Computed values

Q: What does r²SCAN+rVV10 give for a surface Hf atom (bonded to 6 O, and to Cl of the adsorbate; 1.9 Å below the adsorbate-free surface's top heavy atom; one of 2 alike) beside the adsorbed product of the step O-MoCl4* + H2O → O-MoCl3(OH)* + HCl (earlier: MoCl5 binds at O-H and loses Cl as HCl) on surface-hydroxylated m-HfO2(-111) (2.3 OH_t and 2.3 OH_br per nm²) (coverage 0.76 per nm²) (remark: the product may have lower forms)?
A: The smallest bond length d(Hf–O) is 2.00 angstrom, the longest Hf–O bond length is 2.30 angstrom and the length of the Hf-Cl bond to the adsorbed species is 2.89 angstrom.